Simulation summary

[DFT-HSE06] VMoN2 (#58) (remark: doubtful: it includes the strain energy of another functional's geometry): formation energy = -0.75 eV/atom
[DFT-r2SCAN] Ta10NbV (#12): density = 15.29 g/cm³, mean distance to the nearest neighbour = 2.804 Å, lattice constant a = 9.296 Å, lattice constant b = 6.564 Å, lattice constant c = 7.336 Å, β of the conventional cell = 108.6 °